ordered Ge0.4Si0.6O2 [C2, No. 5], ε_biax = +1% in the (001) plane by HSE06@PBE -> calculated lowest direct bandgap 6.240 eV
AlInGa2O6 [R3] by HSE03 -> calculated lowest direct bandgap 3.869 eV
Al2NP [R3m, No. 160], ε_biax = +2.4% in the (0001) plane by hybrid DFT (HSE06) -> calculated lowest direct bandgap 0.363 eV
Mg2CaSb2 [P-3m1, No. 164], ε_biax = +0.75% in the (0001) plane by HSE06@PBE -> calculated lowest direct bandgap 1.819 eV
ordered Ge0.375Si0.625 [Cmm2, No. 35], ε_[010] = +1.6%, uniaxial by GFN1-xTB (tight binding) -> calculated lowest direct bandgap 0.307 eV
GaInSc2O6 [R3, No. 146], ε_biax = -2.25% in the (0001) plane by HSEsol -> calculated lowest direct bandgap 5.686 eV
Sc2Se2Te, sheet by hybrid DFT (HSE06) -> calculated lowest direct bandgap 1.843 eV
Zn3P2O8 [C2/c] by DFT (PBEsol) -> calculated lowest direct bandgap 3.331 eV
monoclinic lanthanum tantalate by AM05 -> calculated lowest direct bandgap 3.579 eV
InCl3 [P21/c] by PBE0 -> calculated lowest direct bandgap 5.089 eV
wurtzite AlN [P63mc], +3.6% uniaxial strain along [11-20] by GW (G₀W₀@PBE) -> calculated lowest direct bandgap 5.191 eV [lab value: unstrained AlN (hexagonal, P63mc): band gap 6.0 eV]
NbBiLi2O6 [R3, No. 146], ε_[0001] = +1%, uniaxial by DFT (LDA) -> calculated lowest direct bandgap 1.667 eV